DFT results

BaMgAg [P-6m2, #187]
functional: LDA
enthalpy of formation: -0.2 eV atom⁻¹

VW2CN2 [C2], at 10 GPa
functional: PET-OMAD-S (machine-learned potential)
cell volume per atom: 9 Å3/atom

Na2LiInCl6 [R3, #146]
functional: r²SCAN
average electronic part of the relative permittivity: 2.573
zero-frequency electronic refractive index (directional average): 1.604
Δn (ne − no): -0.066

La3YC8 [Immm, #71]
functional: MACE-MPA-0 (machine-learned potential)
bulk modulus: 105 GPa

CdZn3S3Te [Cm, #8]
functional: Stillinger-Weber (force field)
arithmetic mean of the Voigt and Reuss shear moduli: 31.68 GPa
aggregate Young's modulus Y (VRH): 84.10 GPa
Poisson's ratio νH in the Hill approximation: 0.328
polycrystalline P-wave velocity: 5.083 km s⁻¹
polycrystalline transverse sound velocity: 2.574 km s⁻¹
θD from elastic constants: 301.6 K

AlScGa [P6_3/mmc, #194], constrained to the MgScGa lattice
functional: HSE06
mean density of states in a window of roughly ±0.2 eV centred on EF: 0.564 states/eV per atom

NaRb2TlF6 [R-3, #148], (0001) in-plane biaxial strain of -0.75%
functional: r²SCAN
remark: without LO-TO splitting
highest optical phonon frequency at Γ: 492 cm⁻¹

Rh2Co3Ni [C2/m, #12]
functional: TM
mean density of states in a window of roughly ±0.2 eV centred on EF: 1.131 states/eV per atom
electron spin polarization in an energy window around EF: -39.73 %
largest local magnetic moment (spin contribution): 1.920 Bohr magnetons